formula & symmetry & case & functional & computed smallest direct gap [eV] & experiment \\
\hline
NaBiF2Br2 & P4mm, No. 99 & (001) in-plane biaxial strain of +1% & WC & 1.556 & - \\
CuPt-type GaInP$_{2}$ & - & +2% biaxial strain parallel to (0001) & PBE & 0.438 & unstrained GaInP2 (CuPt-ordered, R3m): band gap = 1.8 eV (298 K, approximate, spontaneously ordered sample) \\
Sn$_{2}$SSe & - & freestanding sheet, with the lattice vectors of Ge$_{2}$SSe & PBE0@PBE & 2.460 & - \\
AlScInN$_{3}$ & No. 4 & - & PBEsol & 2.655 & - \\
SnSiO4 & Cc & +1.2% uniaxial strain along [010] & HSE06@PBE & 5.089 & - \\
rutile TiO$_{2}$ & No. 136 & -3% biaxial strain parallel to (001) & PBE & 1.964 & unstrained TiO2 (rutile, P42/mnm): smallest direct gap = 3.2 eV \\
ZrHf$_{2}$S$_{3}$Se$_{3}$ & - & freestanding sheet, uniaxial Δa/a$_{0}$ = +2%, with a the shortest lattice vector & PBEsol & 0.866 & - \\
ScGaCu$_{2}$O$_{4}$ & No. 164 & - & PBEsol & 1.532 & - \\
forsterite (Mg2SiO4) & Pnma & - & AM05 & 4.838 & band gap = 8.7 eV (forsterite, 300 K, normal-incidence specular reflectance) \\
Ta$_{2}$LiKO$_{6}$ & No. 155 & - & HSE06 & 3.940 & - \\
rutile SnO2 & P42/mnm & - & PBEsol & 0.876 & band gap = 3.64 eV \\
KNO$_{3}$ & No. 160 & +2% [1$\bar{1}$00] uniaxial strain & HSE06@PBE & 5.091 & - \\